Simulation summary

PBE0 run on MgTiF₆ (magnesium titanium fluoride) (Fm3̄m, cubic) finished: volume = 14 Å³ per atom
r²SCAN+rVV10 run on AgZn₂GaTe₄ (silver zinc gallium telluride) (Cm, monoclinic) finished: formation energy per atom = -0.4 eV/atom
r2SCAN run on Cu₂GeMgSe₄ (I4̄, tetragonal) finished: shear modulus = 25 GPa, E-modulus = 67 GPa
strained cells' levels (r²SCAN, without spin-orbit coupling) run on CdCu₂S₂SiTe₂ (C2, monoclinic) finished: conduction-band deformation potential = 5.9 eV